WO3 cluster model WO2(OH)-OWO2OH in the intermediate state of its W–O bond-breaking reaction with HCl in water, 3 further explicit waters, etchant at 1 mol/L, its parts already together, a path on which the metal first binds the new group; at this point: with the bond whole and a new group other than water on the metal
functional: B3LYP-D4/C-PCM
W-O distance (bond to the leaving group): 1.891 Å
W-Cl distance (new bond): 2.418 Å
angle between the new bond and the bond to the leaving group: 153 degrees